Calculated properties

According to DFT-r2SCAN, monoclinic RhY₆S₅ [C2/m] has a L* value of 67, an a* (CIELAB colour) of 11, a CIELAB b* (+ yellow, − blue) of 6 and a C*ab of 13.

At the DFT-r2SCAN level, monoclinic ScY₂Na₃O₆ [C2/m] shows a heat of formation of -3.05 eV per atom.

According to DFT-r2SCAN, cubic AlPdY₂ [Fm3̄m] has a L* value of 69, an a* (CIELAB colour) of 4, a CIELAB b* (+ yellow, − blue) of 9 and a C*ab of 10.

According to DFT-r2SCAN, orthorhombic CuAsTe [Pnma] has a Drude plasma frequency of 1.77 eV, an rms band velocity at the Fermi level of 4.04 ×10⁵ m/s, a ρ0λ product of 67.8 ×10⁻¹⁶ Ω m², an ωp,min of 1.71 eV, a Drude plasma energy (maximum over directions) of 1.85 eV and a ρ0λ along the best axis of 63.0 ×10⁻¹⁶ Ω m².

According to r2SCAN+rVV10, monoclinic CrAuTe₄ [P2/m] has an average Bader volume of Au of 23.9 Å^3, an average Bader volume of Cr of 12.5 Å^3 and an average Bader volume of Te of 32.4 Å^3.

At the DFT-r2SCAN level, orthorhombic NbGaMg₂N₄ [Pmn2₁] shows a Vzz(Mg) of -0.82 ×10²¹ V/m², a Mg quadrupolar asymmetry parameter ηQ of 0.52, a modulus of the magnesium nuclear quadrupole coupling e²Qq/h of 3.93 MHz, a maximum magnesium nuclear quadrupole resonance (NQR) frequency of 1.13 MHz, a Vzz(Ga) of -1.77 ×10²¹ V/m² and a Ga quadrupolar asymmetry parameter ηQ of 0.48.

According to DFT-r2SCAN, orthorhombic BiAg₅Ba₆ [Immm] has an electronic density of states at the Fermi level N(EF) of 0.79 per eV per atom.

According to DFT-r2SCAN, orthorhombic AgCu₂Sr₂ [Immm] has a volume per atom of 24.1 A^3/atom.

At the r2SCAN+U level, tetragonal sodium cobalt pyrophosphate shows an electron occupation of the 3d subshell per cobalt atom of 7.2, a normalized first moment of the occupied Co 3d projected density of states about the VBM of -2.40 eV, an electron occupation of the 3p subshell per phosphorus atom of 1.1, a normalized first moment of the occupied P 3p projected density of states about the VBM of -6.01 eV, an electron occupation of the 2p subshell per oxygen atom of 5.1 and a normalized first moment of the occupied O 2p projected density of states about the VBM of -3.73 eV.

At the r2SCAN shifted to the HSE06 gap level, cubic ZnHgRb₂F₆ [Fm3̄m] shows a photon energy at which the direct absorption coefficient reaches 10 μm⁻¹ of 5.91 eV, an absorption coefficient at 589 nm from direct transitions of 0.00 per μm and a photovoltaic efficiency limit of a 0.5 μm film from direct optical transitions of 0.0 %.

According to r2SCAN+rVV10, triclinic IBrCl [P1] has an electron DOS effective mass of 12 mₑ, a CB effective density of states at 300 K of 9.9e+20 cm^-3, an energy offset of the second conduction band from the first of 0.17 eV, a hole effective mass of 0.83 mₑ, a hole density-of-states effective mass of 2.3 mₑ and a hole effective density of states (Nv) at 300 K of 8.5e+19 cm^-3.

At the DFT-r2SCAN level, monoclinic Pt₂O₂F₃ [C2/c] shows a rigidity modulus of 37.0 GPa, an elastic modulus of 101 GPa, a Poisson's ratio σ of 0.36, a D_calc of 9.66 g/cm^3, a bulk modulus B of 119 GPa and an A^U of 1.4.